crystal & space group & theory & ΔH$_f$ [eV per atom] \\
\hline
rhombohedral Cs$_3$Sb$_7$ & R3m & r2SCAN+rVV10 & -0.3 \\